Calculated properties

| Compound | Case | Functional | Remark | Result |
|---|---|---|---|---|
| amorphous In-Ga-Zn oxide (In:Ga:Zn = 1:1:2) | In atom (bonded to 6 O at 2.11 to 2.48 Å), defect-free, quenched sample 6 | HSE06 on r2SCAN geometries | such values missed their lab check, which had only other elements; a learned potential made the glass | ¹¹⁵In nuclear quadrupole coupling constant (C_Q) 207 MHz |
| amorphous Ga2O3 | Ga atom (neighbours O at 1.83, 1.90, 2.00 and 2.03 Å; nearest metal Ga at 2.74 Å; 1.71 Å from the defect) at an O vacancy (charge +1; the missing O was bonded to 3 Ga; nearest metals Ga at 1.7 Å, Ga at 1.7 Å, Ga at 1.8 Å, Ga at 3.7 Å and Ga at 3.7 Å) | r²SCAN | not checked against measurements; a learned potential made the glass; this method's Ga and In couplings were 30 to 70% too small in two measured radicals; the isotropic part lacks core polarization; this form is never the stable one in HSE06 | isotropic component of the ⁶⁹Ga hyperfine coupling tensor 1115 MHz; ⁶⁹Ga principal hyperfine coupling (smallest in magnitude) 1074 MHz; intermediate-magnitude ⁶⁹Ga A-tensor principal component 1076 MHz; ⁶⁹Ga HFC tensor principal value of greatest magnitude 1194 MHz |
| sapphire (alumina) | Al-site Si, charge 0, spin 1/2, about C3 symmetry, nucleus: Al with 6 O at 1.84 to 1.98 Å, 3.37 Å from the atom with the most spin, mean of 3 alike | r2SCAN on HSE06 geometries | this charge is never the stable one | ²⁷Al quadrupolar coupling constant 2.52 MHz; atomic spin population (Voronoi partitioning) 0.004 electrons |
| (0001) surface of β-Si$_3$N$_4$ with NH$_2$ and NH coverages of 6.0 and 6.0 nm⁻² | C atom (in C4H12NSi; bonded to 3 H and C; one of 3 alike) of the adsorbed product of the step N-H* + SiH2(NHtBu)2 → N-SiH2(NHtBu)* + tBuNH2, at a coverage of 0.67/nm² | r2SCAN on r2SCAN+rVV10 geometries | the product may have lower forms | ground-state partial charge on C from Bader analysis 0.00 e; final-state partial charge on C from Bader analysis, including the charge of the core hole -1.10 e; Bader electrons gained by the adsorbate upon core-hole creation (overestimates the charge transfer) 0.07; highest minus lowest initial-state C 1s core-level shift (CLS) among like atoms 0.09 eV |